Calculated properties

With r²SCAN, we obtain for SrCa2Ag in P4/mmm a partial DOS of Sr 4d states at EF per eV and Sr atom of 0.31, a partial DOS of Ca 3d states at EF per eV and Ca atom of 0.43 and a partial DOS of Ag 4d states at EF per eV and Ag atom of 0.021.